{"formula": "VIr3", "sg": "Pm-3m", "case": "Ta substituting for V, 1 in 8", "xc": "DFT-r2SCAN", "N(E) within ~0.4 eV of EF [states/eV per atom]": 0.532}
{"formula": "Ba1 Ca1 Sn1", "sg": "Pnma, #62", "xc": "DFT-PBEsol", "enthalpy of formation [eV/atom]": -0.72}
{"formula": "Ag3 Al3 Co1", "sg": "R3m, #160", "case": "v_Ag (q = 0) (site 1 of 3), 28 atoms per supercell", "xc": "PBEsol+DMFT", "largest screened d-shell local moment in the paramagnetic phase [Bohr magnetons]": 0.583, "largest unscreened (instantaneous) d-shell local moment [Bohr magnetons]": 1.500}
{"formula": "Cu2 In1 Mg1", "sg": "P63/mmc, #194", "case": "Au_Cu, 1 in every 12 substituted", "xc": "DFT-r2SCAN", "lattice parameter along the a axis [Å]": 4.381, "lattice parameter c [Å]": 8.082, "average distance from the dopant site to its 11 nearest neighbors [Å]": 2.825, "change in average atomic volume [%]": 1.778}
{"formula": "In2 Mg1 Rh1", "sg": "Cmcm, #63", "xc": "DFT-PBEsol", "atomic volume [Å³/atom]": 19.7}
{"formula": "(010) Mo1 Ni1 Ru1 surface", "sg": "P21/m, #11", "case": "t_film = 8.4 Å", "xc": "DFT-r2SCAN", "specific surface energy [J/m2]": 2.62}
{"formula": "Y3Pd2", "sg": "P4/mbm", "case": "(100) surface, 15.4 Å film", "xc": "DFT-r2SCAN", "specific surface energy [J/m2]": 1.23}
{"formula": "Ba2NiF6", "sg": "P-3m1", "case": "(10-10) surface, 9.9 Å film", "xc": "HSE12s", "electron affinity (EA) [eV]": 0.75}
{"formula": "Mo13 Ta3", "sg": "Pm-3m, #221", "xc": "DFT-PBEsol", "remark": "doubtful", "N(E) within ~0.4 eV of EF [states/eV per atom]": 0.469, "G_Hill [GPa]": 124.9, "Hill Young's modulus EH [GPa]": 324.5, "c11 [GPa]": 485.1, "Poisson's ratio (Hill)": 0.299, "polycrystalline P-wave velocity [km s⁻¹]": 6.061}
{"formula": "Sc3FeC4", "sg": "Immm", "case": "(100) surface, 5.0 Å film", "xc": "DFT-PBEsol", "electron work function [eV]": 3.76}
{"formula": "Cd2HgZnSe4", "sg": "Amm2", "case": "neutral Hg vacancy, 32-atom cell, from the pure elements", "xc": "mBEEF", "remark": "doubtful: it includes the strain energy of another functional's geometry", "ΔEf [eV]": 2.34}
{"formula": "Ge4 S1 Se3", "sg": "P21, #4", "case": "P_S, 1 in every 4 substituted", "xc": "DFT (LDA)", "remark": "doubtful: it includes the strain energy of another functional's geometry", "ΔE_sub [eV]": 1.44}
{"formula": "Cs2PdS2", "sg": "Immm", "case": "(010) surface, 7.4 Å film", "xc": "DFT-HSE06", "ionization potential [eV]": 4.00}
{"formula": "Hf6 In1 N1", "sg": "R-3, #148", "xc": "PET-OMat-S (machine-learned potential)", "enthalpy of formation [eV/atom]": -0.50}
{"formula": "Hf5 Se4 Te4", "sg": "C2/m, #12", "xc": "MACE-MPA-0 (machine-learned potential)", "enthalpy of formation [eV/atom]": -1.04}
{"formula": "Al1 As7 Ga7 Sb1", "sg": "R3m, #160", "case": "Sb_Ga (q = 0) (site 3 of 7), 48 atoms per supercell", "xc": "DFT-r2SCAN", "remark": "doubtful", "cell spin magnetic moment [Bohr magnetons]": 0.148, "largest atomic spin magnetic moment [Bohr magnetons]": 0.021}
{"formula": "(010) As4 Ca5 P4 surface", "sg": "C2/m, #12", "case": "t_film = 6.0 Å", "xc": "DFT-PBEsol", "specific surface energy [J/m2]": 0.67}
{"formula": "Pb4Sn4Se2TeS5", "sg": "Immm", "xc": "DFT (LDA)", "remark": "doubtful: it includes the strain energy of another functional's geometry", "mixing enthalpy with respect to Cmmm Pb2Sn2SeTe3 and Cmmm Pb2Sn2SeS3 [meV atom⁻¹]": 24.02}
{"formula": "Cd2 Mg1 S1 Se2", "sg": "Imm2, #44", "case": "Sb_Se, 1 in every 10 substituted", "xc": "DFT-r2SCAN", "cell spin magnetic moment [Bohr magnetons]": 1, "largest atomic spin magnetic moment [Bohr magnetons]": 0.305}
{"formula": "(11-20) Al2 Ga2 N1 P3 surface", "sg": "P3m1, #156", "case": "t_film = 7.3 Å", "xc": "PBEsol+D3", "remark": "doubtful: it includes the strain energy of another functional's geometry", "specific surface energy [J/m2]": 0.74}
{"formula": "S3 Sn2", "case": "v_S (q = 0) (4-fold site) in a sheet, 30-atom supercell, S-rich conditions", "xc": "DFT-r2SCAN", "ΔEf [eV]": 1.98}
{"formula": "CuAg3Hg2Si2Se4Te4", "sg": "C2", "xc": "DFT-r2SCAN", "mean bond length at the Cu site for 4-fold coordination [Å]": 2.497, "mean bond length at the Ag site for 4-fold coordination [Å]": 2.758}
{"formula": "(10-10) Cu7 Zn2 surface", "sg": "P-62m, #189", "case": "t_film = 18.0 Å", "xc": "DFT-HSE06", "electron work function [eV]": 4.54}
{"formula": "(100) Mo1 N1 Nb1 surface", "sg": "P4/nmm, #129", "case": "t_film = 10.8 Å", "xc": "DFT-r2SCAN", "electron work function [eV]": 3.73}
{"formula": "Au1 In1", "sg": "P21/m, #11", "xc": "DFT-r2SCAN", "lattice parameter along the a axis [Å]": 3.696, "lattice constant b [Å]": 4.254, "lattice parameter c [Å]": 5.666}
{"formula": "D019 MoIr3", "case": "Fe_Ir, 1 in every 18 substituted", "xc": "rev-vdW-DF2", "remark": "doubtful: it includes the strain energy of another functional's geometry", "ΔE_sub [eV]": 0.27}
{"formula": "Hf3Zn2", "sg": "P4/mmm", "case": "(110) surface, 6.8 Å film", "xc": "WC", "electron work function [eV]": 3.67}
{"formula": "Ti4GaSn", "sg": "P-6m2", "xc": "DFT-HSE06", "N(E) within ~0.4 eV of EF [states/eV per atom]": 0.556}
{"formula": "(10-10) Ba1 O3 Pd1 surface", "sg": "P63mc, #186", "case": "t_film = 9.8 Å", "xc": "DFT-PBEsol", "specific surface energy [J/m2]": 0.49}
{"formula": "MoRuAl", "sg": "I4mm", "xc": "DFT-PBEsol", "softest optical mode frequency at q = 0 (negative if unstable) [1/cm]": 241.6}
{"formula": "Bi2 Se2 Te1", "case": "P_Se (6-fold site) in a sheet, 1 in every 14 substituted", "xc": "DFT-PBEsol", "remark": "doubtful", "cell spin magnetic moment [Bohr magnetons]": 0.492, "largest atomic spin magnetic moment [Bohr magnetons]": 0.098}
{"formula": "FeCo4Ge", "sg": "C2/m", "xc": "DFT-HSE06", "magnetic moment per atom [μ_B/atom]": 1.70}